We ran PBE on Mg$_2$SnSiN$_4$ [#5] (+1.2% biaxial strain in the (001) plane) and found that its average electron effective mass is 0.24 mₑ. When LiH$_2$AlCO$_5$ [#74] is calculated with PBE+D3(BJ), the average electron effective mass is 2.00 mₑ. We ran PBEsol on GaAl$_6$Sb$_7$ [#119] (+1% biaxial strain in the (001) plane, other dimensions held) and found that its average electron effective mass is 0.11 mₑ. When BiGaO3 [C2/m] is calculated with PBE, the average electron effective mass is 0.55 mₑ. When CaCl$_2$ [#166] is calculated with PBE+D3(BJ), the average electron effective mass is 0.94 mₑ. We ran r2SCAN on GeSi3O8 [C2/m] and found that its average electron effective mass is 0.47 mₑ. We ran PBEsol on ScLaBiAlO6 [R3] and found that its average electron effective mass is 0.45 mₑ. We ran PBEsol on HfZr$_2$TiO$_8$ [#21] (-3% biaxial strain in the (001) plane) and found that its average electron effective mass is 0.76 mₑ. We ran mBJ on alpha-BiB$_3$O$_6$ [#5] and found that its average electron effective mass is 1.25 mₑ. When VCoSi [#216] (-2% biaxial strain in the (001) plane) is calculated with PBE, the average electron effective mass is 0.28 mₑ. We ran PBE on InAlO$_3$ [#146] and found that its average electron effective mass is 0.28 mₑ. When rock-salt AgCl [#225] (+2.4% biaxial strain in the (111) plane, other dimensions held) is calculated with PBE, the average electron effective mass is 0.27 mₑ. In experiments on unstrained AgCl (Fm-3m), the electron mass is 0.431 m_e (polaron mass, cyclotron resonance). We ran RPBE on pyrophanite (MnTiO$_3$) [#148] (remark: doubtful) and found that its average electron effective mass is 2.63 mₑ. We ran GLLB-SC on In$_2$GaAlS$_6$ [#187] and found that its average electron effective mass is 0.18 mₑ. We ran PBEsol on Ga$_3$AlSbPAs$_2$ [#6] (-0.75% biaxial strain in the (001) plane) (remark: doubtful) and found that its average electron effective mass is 0.08 mₑ. When a free-standing 2D crystal of HfS$_2$ is calculated with MS2, the average electron effective mass is 0.44 mₑ.